First-principles data

DD-RSH-CAM predicts that the point defect Cd_Hf in monoclinic hafnia (P21/c) has a minimum Cd–O interatomic distance in charge state -2 of 2.16 Å and a magnitude of the Cd displacement from its lattice site for defect charge -2 of 0.07 Å.